rhombohedral InFeB2O6 in R-3, No. 148 (-2% uniaxial strain along [11-20]) was studied in TASK (remark: not the ground state), where its magnetic moment per atom equals 0.50 Bohr magnetons per atom.